Simulation summary

r2SCAN+rVV10 gives ScGe(111) (Cmcm)/FeSn2(101) (I4/mcm) a W_sep of 1.62 J/m², a shortest distance across the interface of 2.50 angstrom and a Φ(ScGe) − Φ(FeSn2) of -0.0923 eV.